First-principles data

Formula & System & Theory & Remark & First (lowest) phonon-scattering resonance frequency, from phase shifts, whether sharp or broad [THz] \\
\hline
4H-silicon carbide & carbon-site selenium (Se_C), 4H polytype, hexagonal (h) C site, neutral & HSE06 (partly with r²SCAN force constants) + T-matrix & not checked against measurements; from a small supercell, whose images affect the defect strongly & 5.4 \\